Simulation summary

| formula | space group | theory | remark | formation energy from the elements [eV/atom] |
|---|---|---|---|---|
| CaZrPd2 | No. 123 | HSE | doubtful: it includes the strain energy of another functional's geometry | -0.79 |
| ZrPb2S3Se3 | P3m1 | rVV10 | - | -0.57 |
| Sr3Al2As3P | No. 5 | GGA-PBEsol | - | -0.99 |
| ZnAlPO | No. 29 | r²SCAN | - | -1.23 |
| ordered Sn0.5Si2.5C | No. 38 | HSE | - | 0.43 |
| WRu2Ni | I4/mmm | RPA@PBEsol | doubtful: it includes the strain energy of another functional's geometry | 0.06 |
| Au2CuSn | No. 160 | GGA-PBEsol | - | -0.03 |
| BaSr2La | No. 123 | MS1 | - | 0.13 |
| Ta2W4Mo | R-3m | r²SCAN | - | -0.13 |
| Mn3Pd | Pm-3m | RPA@PBEsol | doubtful: it includes the strain energy of another functional's geometry | 0.12 |
| YZrPt | No. 129 | r²SCAN | - | -0.92 |
| ordered Ta0.5Nb0.5N | No. 26 | r²SCAN | - | -0.94 |
| La2TaNb3Ir4 | No. 21 | BLYP | doubtful: it includes the strain energy of another functional's geometry | -0.70 |
| CaAuAs | No. 189 | r²SCAN | doubtful: it includes the strain energy of another functional's geometry | -0.92 |
| ThOHI | No. 166 | rVV10 | - | -2.31 |
| GaB3Sb4 | No. 25 | HSE | - | 0.27 |
| Sr3Sc4O9 | No. 146 | MACE-MPA-0 (machine-learned potential) | - | -3.39 |
| Ba4Zn5Bi | No. 12 | PET-MAD-S 1.6 (machine-learned potential) | - | -0.34 |
| Heusler LaAg2In | - | SevenNet-l3i5 (machine-learned potential) | - | -0.38 |
| Na2Sn2O5 | No. 12 | BEEF-vdW | doubtful: it includes the strain energy of another functional's geometry | -1.54 |
| Ba2Pt2ZnCd | No. 12 | r2SCAN+SOC | doubtful: it includes the strain energy of another functional's geometry | -0.66 |
| HfTiIr2 | Imma | vdW-DF | - | -0.94 |
| ordered In0.25Al0.75Te | No. 186 | PET-MAD-S 1.6+D3(BJ) (machine-learned potential) | - | -0.44 |
| PbGe2Si2 | No. 160 | HSE | doubtful: it includes the strain energy of another functional's geometry | 0.24 |
| MgSc3FeCo | No. 139 | GGA-PBEsol | - | -0.21 |
| Li7Zn | Fm-3m | GGA-PBEsol | - | -0.02 |
| MgHfPd2 | Fm-3m | LDA | - | -0.74 |
| BSF | No. 156 | r2SCAN+rVV10 | doubtful: it includes the strain energy of another functional's geometry | -1.64 |
| CsLuO2 | No. 194 | GGA-PBEsol | - | -2.72 |
| AlIn3SbAs3 | No. 6 | r²SCAN | - | -0.36 |
| V2CoC | No. 160 | r2SCAN-L | - | -0.30 |
| ordered Sr0.8Ba0.2Te | No. 139 | PET-OMat-S (machine-learned potential) | - | -1.75 |